First-principles data

With AFQMC on cohesion (with the RPA's size correction), we obtain for B1 ZnO a cohesive energy by AFQMC of 3.74 eV per atom and a share of the cohesive energy that comes from correlation of 44 %. Measurements on ZnO (P63mc) find a cohesive energy of 728.18 kJ/mol (enthalpy of atomisation at 298.15 K).

Calculations on NbCu2 (P6/mmm) with r²SCAN yield a magnetic moment of 0.00 μB per atom.

Calculations on Sc2TeSe2 (Immm) with a photovoltaic cell's simulation (drift-diffusion, with HSE06's gap and AMSET on r²SCAN's bands) yield a cell efficiency under the lamp of 4.44 %, a fill factor under the lamp of 59 %, a short-circuit current per watt under the lamp of 254 mA/W and an open-circuit voltage under the lamp of 0.30 V.

Calculations on Mg2SnSiP4 (I-4) with HSE yield a calculated band gap of 2.34 eV.

Calculations on the (01-15) ordered YSe0.5S0.5 surface (R3m) with r²SCAN yield a surface energy of 0.86 J/m².

With LAK, we obtain for KBe4P3 (P4/mmm) a volume of 15.7 Å³ per atom.

With r²SCAN with spin-orbit coupling in second variation, we obtain for Fe6AlGe (P4/mmm) an orbital moment of the most magnetic atom in r2SCAN of 0.047 μB.

Calculations on Ru3PdGa4 (P4/mmm) with derived from VASP (r²SCAN) and from the RPA on formation and cohesion (on r²SCAN's orbitals) yield a disagreement between the RPA's formation energy and the functional's of 0.011 eV per atom.